Simulation summary

Crystal  Space group  Case  Theory  Remark  Result
vanadium niobium oxide V2Nb2O7  C2/m  lattice parameters set to V2Ti2O7 values  HSE  -  maximum site-projected spin moment 2.194 μ_B
nickel silver arsenide NiAgAs  F-43m  -  r²SCAN  -  minimum optical phonon frequency ω_min at the Γ point (imaginary modes negative) 145.1 cm-1
SnPtS4  P2/m  -  SCAN  doubtful: it includes the strain energy of another functional's geometry  heat of formation -0.52 eV per atom
magnesium vanadium oxide Mg4VO5  I4/m  parallel spins  r²SCAN-L  -  magnetization M 0.30 μ_B/atom
In2AlN2As  P3m1  biaxial ε∥ = -2%, (0001) plane  GAM  doubtful  total energy per atom referenced to zero strain 7.667 meV/atom
scandium gallium tungsten oxide Sc3Ga3WO12  R3  -  G0W0+BSE  -  EB of the lowest-lying direct exciton 1.024 eV; photon energy of the first optically allowed exciton resonance 4.743 eV; refractive index at 589 nm including excitonic effects 2.250
Ca3NiMnO6  R-3c  -3.6% biaxial strain in the (11-20) plane, other dimensions held  GGA-PBEsol  not the ground state  strong optical absorption onset E_onset at 10 μm⁻¹ 2.975 eV; reflectance (589 nm) 18.74 %; optical constant n at 589 nm 2.509; extinction coefficient at 589 nm 0.190; optical constant n at 193 nm 2.145; extinction coefficient at 193 nm 0.979
HfTaAl  P63/mmc  -  rSCAN  -  calculated band gap 0.00 eV